First-principles data

Within PET-MAD-S 1.6 (machine-learned potential), AgCuSn [I4/mmm] is found to have a formation energy per atom of 0.09 eV/atom.

ordered Hf₀.₅Zr₀.₅NbO₄ [I-42m, tetragonal] was studied in PBE (remark: doubtful: it includes the strain energy of another functional's geometry), where its formation energy per atom equals -2.88 eV/atom.

ordered Sn₀.₅Si₄.₅C [P3, trigonal] was studied in LDA (remark: doubtful: it includes the strain energy of another functional's geometry), where its formation energy per atom equals 0.12 eV/atom.

Within PBEsol, an atomically thin sheet of Pt₃SnS₂Se₆ is found to have a formation energy per atom of -0.38 eV/atom.

Within PBE, ordered Ta₀.₂₅Nb₀.₇₅As₁.₅P₀.₅ [Cm, monoclinic] is found to have a formation energy per atom of -0.55 eV/atom.

NiPtCoFe [Pmmm, orthorhombic] was studied in LAK (remark: doubtful: it includes the strain energy of another functional's geometry), where its formation energy per atom equals -0.24 eV/atom.

Within rev-vdW-DF2, PdTe2 [P-3m1] (remark: doubtful: it includes the strain energy of another functional's geometry) is found to have a formation energy per atom of -0.33 eV/atom. In the lab, PdTe2 (P-3m1) shows a formation enthalpy of -75.75 kJ/mol (298.15 K, solution calorimetry).

ordered Ta₀.₅Nb₀.₅P₂ [Cm, monoclinic] was studied in PET-OMat-S (machine-learned potential), where its formation energy per atom equals -0.63 eV/atom.

ordered TiSi₀.₇₅Ge₀.₂₅ [P2/m, monoclinic] was studied in PBEsol, where its formation energy per atom equals -0.59 eV/atom.

Within MACE-MPA-0 (machine-learned potential), GeBi₂Te₄ [R-3m, rhombohedral] (remark: doubtful: it includes the strain energy of another functional's geometry) is found to have a formation energy per atom of -0.23 eV/atom. Measurements on GeBi2Te4 (R-3m) find a formation enthalpy of -114 kJ/mol, or -0.169 eV/atom.

Within PBE, ZrPtSi2 [Pmma] (remark: doubtful: it includes the strain energy of another functional's geometry) is found to have a formation energy per atom of -0.65 eV/atom.

InScGe₂O₇ [C2, monoclinic] was studied in r²SCAN (remark: doubtful: it includes the strain energy of another functional's geometry), where its formation energy per atom equals -2.31 eV/atom.